Within r²SCAN, platinum on a lattice site in hcp Al [P63/mmc] (1 in every 36 substituted) (remark: doubtful) is found to have an average DOS within approximately ±0.4 eV of the Fermi level of 0.353 states/eV per atom. Within rVV10, Hf3S2Se3Te [Cm] is found to have an average DOS within approximately ±0.4 eV of the Fermi level of 0.135 states/eV per atom. Within HSE, a neutral missing silicon atom in ordered ZrCuGe0.5Si0.5Sb [P-4m2] (32-atom host supercell) is found to have an average DOS within approximately ±0.4 eV of the Fermi level of 0.201 states/eV per atom. Within HSEsol, a neutral Ca vacancy in Ca2Ni4InSi3 [P-4m2] (30-atom cell) is found to have an average DOS within approximately ±0.4 eV of the Fermi level of 0.416 states/eV per atom. Ba substituting for Hf in Hf2Ge [I4/mcm] (1 in 16) was studied in HISS, where its average DOS within approximately ±0.4 eV of the Fermi level equals 0.399 states/eV per atom. Within HISS, HfSb3 [Cmcm] is found to have an average DOS within approximately ±0.4 eV of the Fermi level of 0.310 states/eV per atom. Within HSE12s, a neutral missing arsenic atom in Cu3AsTe4 [I-42m] (32-atom host supercell) is found to have an average DOS within approximately ±0.4 eV of the Fermi level of 0.380 states/eV per atom. NbWMo2Se8 [Imm2] was studied in rVV10, where its average DOS within approximately ±0.4 eV of the Fermi level equals 0.316 states/eV per atom. Within GGA-PBEsol, Co substituting for Ni in MnNiSn [F-43m] (1 in 8) is found to have an average DOS within approximately ±0.4 eV of the Fermi level of 0.705 states/eV per atom, a spin polarization near E_F of 12.87 %, a net magnetic moment of the simulation cell (spin only) of 24.6 μ_B and a highest spin magnetic moment among all atomic sites of 3.248 μ_B. ordered PtS0.2Se1.6Te0.2 [P3m1] was studied in r2SCAN+D3(BJ), where its average DOS within approximately ±0.4 eV of the Fermi level equals 0.249 states/eV per atom. Co2Ag2CuRu [C2/m] was studied in r2SCAN+rVV10, where its average DOS within approximately ±0.4 eV of the Fermi level equals 0.600 states/eV per atom, its spin polarization near E_F equals -45.61 % and its highest spin magnetic moment among all atomic sites equals 2.090 μ_B. Within GGA-PBEsol, ordered Co2WSi0.5Ge1.5 [Amm2] is found to have an average DOS within approximately ±0.4 eV of the Fermi level of 0.801 states/eV per atom and a maximum phonon frequency at Γ (simulation cell) of 500.2 cm^-1. Within r²SCAN, a neutral missing selenium atom (site 3 of 8) in Ta2Sn3S2Se8 [P3m1] (45-atom host supercell) (remark: doubtful: the cells may differ in a second way, such as a distortion that only some of them made, so their differences needn't come from the stated change) is found to have an average DOS within approximately ±0.4 eV of the Fermi level of 0.216 states/eV per atom. Within HSE, substitutional aluminum on the cadmium site (site 1 of 2) in Cd4SnSe5 [C2/m] (1 in every 12 substituted) is found to have an average DOS within approximately ±0.4 eV of the Fermi level of 0.072 states/eV per atom. A neutral Al-on-Ge antisite in EuAl2Ge2 [P-3m1] (30-atom cell) was studied in HISS, where its average DOS within approximately ±0.4 eV of the Fermi level equals 0.157 states/eV per atom, its spin polarization near E_F equals 25.55 %, its net magnetic moment of the simulation cell (spin only) equals 41.45 μ_B and its highest spin magnetic moment among all atomic sites equals 6.923 μ_B. Within HSE, substitutional tellurium on the copper site in T′-phase La2CuO4 (1 in every 5 substituted) (remark: doubtful: the average over energy may be far from the value at the Fermi level itself, and can even change the other way) is found to have an average DOS within approximately ±0.4 eV of the Fermi level of 0.089 states/eV per atom. Hf2Zr3Al [Amm2] was studied in r²SCAN, where its average DOS within approximately ±0.4 eV of the Fermi level equals 0.810 states/eV per atom and its ΔH_mix relative to Hf5Al (P-62m) and Zr5Al (P-62m) equals 2.602 meV/atom. Within rMS-RPBEl, a neutral Te interstitial in CsTe2O6 [Fd-3m] (36-atom cell) is found to have an average DOS within approximately ±0.4 eV of the Fermi level of 0.002 states/eV per atom. Ba2GeTe5 [Cm] was studied in HSE, where its average DOS within approximately ±0.4 eV of the Fermi level equals 0.087 states/eV per atom. Within MGGAC, Y2FeIn8 [Cmmm] (remark: not the ground state; doubtful) is found to have an average DOS within approximately ±0.4 eV of the Fermi level of 0.457 states/eV per atom. Within HSE, Cd substituting for Y in YB6 [Pm-3m] (1 in 8) is found to have an average DOS within approximately ±0.4 eV of the Fermi level of 0.119 states/eV per atom. Within DFT-LDA, SrInAlGe2 [P3m1] is found to have an average DOS within approximately ±0.4 eV of the Fermi level of 0.153 states/eV per atom. Within HSE, substitutional arsenic on the tellurium site in Sc2GeTe [R-3m] (1 in every 7 substituted) is found to have an average DOS within approximately ±0.4 eV of the Fermi level of 0.182 states/eV per atom. Substitutional lead on the aluminum site in PdAl2 [Fm-3m] (1 in every 32 substituted) was studied in HSE (remark: doubtful), where its average DOS within approximately ±0.4 eV of the Fermi level equals 0.273 states/eV per atom.